Crystal  Symmetry  System  Functional  Remark  Result
Mg₃PdAl₃Ge₂  P6̄2m, #189  (101̄0)-oriented surface, 17.5 Å slab  MS-PBEl  -  workfunction 3.79 eV
HfSnPtSe6  -  neutral Se-on-Pt antisite in a sheet, 36-atom cell, from the pure elements  PBEsol  -  energy of formation 1.40 eV
Pd₆Ag₅Sn  P2/m, #10  neutral Pd_Ag (next to 2 Ag, 8 Pd and 2 Sn), 24 atoms per supercell, pure elements as reference  r2SCAN+D3(BJ)  -  energy of formation 0.01 eV
BaMg2Sn2  P4/nmm  (100) surface, 4.9 Å film  PBEsol  -  specific surface energy 0.70 J m-2
GaAl₃P₃As  P3m1, #156  (112̄0)-oriented surface, 5.8 Å slab  HISS  -  ionization potential (IP) 6.39 eV
ZrNi₂Al₅  I4/mmm, #139  Ti_Zr, 1 of 5 replaced  MS0  -  mean density of states in a window of roughly ±0.4 eV centred on E_F 0.311 states/eV per atom
RbLiTe  P4/nmm, #129  Cs_Rb, 1 of 16 replaced  HISS  -  calculated largest E_g near the Fermi energy 3.414 eV; calculated E_gap (HOMO-LUMO) 3.414 eV
BaCu₂O₂  I4₁/amd, #141  Mn_Cu, 1 of 12 replaced  PBEsol  -  net spin magnetisation per cell 4 μB; max. atomic spin moment m_s 3.230 μB
CsYLuBr₇  Amm2, #38  -  LAK  -  electron band mass 0.94 m₀
ZrTiSi  P31m, #157  -  LDA  -  mean density of states in a window of roughly ±0.4 eV centred on E_F 0.820 states/eV per atom
Cu3AuIn8  P422  -  HSE06  -  volume 20.6 Å³/atom
Be₂Ru  P6₃/mmc, #194  neutral V_Be (site 2 of 2), Be-rich case, periodic cell with 36 atoms  PBEsol  -  energy of formation 1.91 eV
InGaAl5P7  R3m  neutral Al vacancy (site 4 of 5), 42-atom cell, from the pure elements  SevenNet-0 (machine-learned potential)  -  energy of formation 3.66 eV
Ba₂Sr₃InGa₅  P6̄m2, #187  La_Sr (14-fold site), 1 of 12 replaced  PBEsol  -  substitution energy -0.33 eV
Zr5TiC6  C2/m  (100) surface, 20.8 Å film  PBEsol  -  workfunction 4.07 eV
LaAgZn₂  Fm3̄m, #225  neutral V_Zn, 32 atoms per supercell, pure elements as reference  LDA  doubtful: it includes the strain energy of another functional's geometry  energy of formation 0.76 eV